formula, space group, functional, result
triclinic Ni7CuZn4, P-1, DFT (r2SCAN), atomic volume 11.3 Å3/atom
MoMnFe, Imma, DFT (r2SCAN), total magnetic moment per atom 0.37 μB/atom